r2SCAN gives monoclinic Fe₂SnSb₂ in C2/c, no. 15 a Fe spin moment magnitude (with SOC) of 2.49 μB.

r2SCAN predicts that Ir2PdZn8 in Immm has an imaginary part of the interband dielectric function at 3 eV of 10 and an imaginary part of the interband dielectric function at 5 eV of 8.7.

r²SCAN+U gives orthorhombic CrWO₄ in Cmmm, no. 65 a minimum W–O interatomic distance of 1.91 Å and a minimum Cr–O interatomic distance of 1.98 Å.

r2SCAN predicts that tetragonal Sr₂Pd₄PtGe₃ in P4̄m2, no. 115 has a Ge 4p orbital occupancy per atom of 3.0 and a Ge 4p-band center vs. EF (occupied states) of -3.17 eV.

r2SCAN gives orthorhombic Ca₂Rh₂Ge in Fdd2, no. 43 a K0 of 73 GPa.

r2SCAN predicts that tetragonal MgPd₂Al in P4/mmm, no. 123 has a Pd 4d orbital occupancy per atom of 9.5, a Pd 4d-band center vs. EF (occupied states) of -3.70 eV, an Al 3p orbital occupancy per atom of 2.3 and an Al 3p-band center vs. EF (occupied states) of -3.95 eV.

r²SCAN+U gives tetragonal AgMnF₄ in I4₁md, no. 109 an Ag 4d orbital occupancy per atom of 9.9, a VBM-referenced center of mass of the occupied Ag 4d partial DOS of -1.13 eV, a Mn 3d orbital occupancy per atom of 4.8, a VBM-referenced center of mass of the occupied Mn 3d partial DOS of -4.36 eV, a F 2p orbital occupancy per atom of 5.7 and a VBM-referenced center of mass of the occupied F 2p partial DOS of -4.66 eV.

r²SCAN+rVV10 predicts that tetragonal Rb₃Cd₂Br₇ in I4/mmm, no. 139 has a mean atoms-in-molecules (AIM) charge on Rb of 0.87 e, a mean atoms-in-molecules (AIM) charge on Cd of 1.09 e and a mean atoms-in-molecules (AIM) charge on Br of -0.69 e.

r²SCAN+rVV10 predicts that tetragonal FrAuBr₂Cl in I4/mmm, no. 139 has a minimum Au–Cl interatomic distance of 2.32 Å, a minimum Au–Br interatomic distance of 2.49 Å and a minimum Fr–Cl interatomic distance of 3.87 Å.

r2SCAN predicts that monoclinic AgZn₄Ga₃ in C2/m, no. 12 has an elastic stiffness constant C46 of -0.5 GPa.

r2SCAN gives Lu2Ni2In in Cmmm a mean Lu Bader volume of 15.4 Å^3, a mean Ni Bader volume of 17.7 Å^3 and a mean In Bader volume of 29.0 Å^3.

In the lab, FePO4 (phase not stated) shows a density of 3.04 g/cm³. r²SCAN+U gives β-quartz-type iron phosphate a density ρ of 2.60 g/cm³.